Simulation summary

We ran r²SCAN on TiCrCN in R3m (remark: not the ground state) and found that its mass per unit volume is 5.545 g/cm^3, its mean nearest-neighbour distance is 2.083 Å, its cell length a is 3.014 Å, its c-axis lattice parameter is 14.38 Å and its average distance from the Cr site to its 6 nearest neighbors is 2.104 Å. When Li2CrSe2 in P-4m2 is calculated with GGA-PBEsol, the mass per unit volume is 3.639 g/cm^3, the mean nearest-neighbour distance is 2.524 Å, the cell length a is 4.134 Å, the c-axis lattice parameter is 5.975 Å and the average distance from the Cr site to its 4 nearest neighbors is 2.505 Å.